Calculated properties

CdTi2Mo intermetallic (space group P4/mmm, No. 123), in the MgTi2Mo lattice by vdW-DF3-opt2 -> electronic DOS in a window of about ±0.2 eV centered on the Fermi energy 0.973 states/eV per atom, average Fermi velocity 2.949 10⁵ m/s
MgIr3 intermetallic (space group Imm2, No. 44), at a pressure of 3 GPa by DFT-r2SCAN -> electronic DOS in a window of about ±0.2 eV centered on the Fermi energy 0.436 states/eV per atom, average Fermi velocity 5.918 10⁵ m/s
CaLaPdZn (space group F-43m) by WC -> electronic DOS in a window of about ±0.2 eV centered on the Fermi energy 0.725 states/eV per atom, average Fermi velocity 4.553 10⁵ m/s
lanthanum cobalt germanide (LaCoGe3) (space group I4mm, No. 107) by DFT (LDA) -> electronic DOS in a window of about ±0.2 eV centered on the Fermi energy 0.387 states/eV per atom
NbZn (space group P21/m) by DFT-r2SCAN -> electronic DOS in a window of about ±0.2 eV centered on the Fermi energy 0.605 states/eV per atom, ħω_p (directional average) 4.010 eV, ρ × λ (directional average) 13.97 10⁻¹⁶ Ω m²
LaTi2Zn intermetallic (space group P4mm, No. 99) by N12 -> electronic DOS in a window of about ±0.2 eV centered on the Fermi energy 1.404 states/eV per atom, average Fermi velocity 2.481 10⁵ m/s
La2YSn (space group P4/mmm) by DFT (LDA) -> electronic DOS in a window of about ±0.2 eV centered on the Fermi energy 1.335 states/eV per atom, average Fermi velocity 2.896 10⁵ m/s
TiRhAg2 intermetallic (space group I4/mmm, No. 139), at a pressure of 3 GPa by PBEsol+SOC -> electronic DOS in a window of about ±0.2 eV centered on the Fermi energy 0.415 states/eV per atom, average Fermi velocity 4.048 10⁵ m/s